Crystal & Space group & Functional & Remark & ΔH$_{f}$ [eV/atom] \\
\hline
HfMoCN & P31m, #157 & AM05 & doubtful: it includes the strain energy of another functional's geometry & -0.56 \\
KBa2InBr6 & R3 & rMS-RPBEl & - & -1.84 \\